Calculated properties

Task: estimate the transition-state theory on optB88-vdW//r2SCAN+rVV10 (no better than guessing on published processes) result for the initial uptake of tricarbonyl(1,3-cyclohexadiene)ruthenium after the inhibitor acetic acid (100 Pa; a layer with a one-molecule gap in each cell wherever it stays) on bare Ru(0001) versus amorphous SiO2 with 4.1 OH per nm² (precursor at 10 Pa) (remark: r2SCAN+rVV10 missed its lab check on sticking probabilities; first steps on ideal surfaces, not a film's selectivity; one patch of a glass that a learned potential made; the slab has a lower form; this approach missed its lab check on selectivity; uptake on Ru(0001) is rough).
Answer: log10 of the uptake rate on Ru(0001) over that on SiO2 (150 °C) -10.0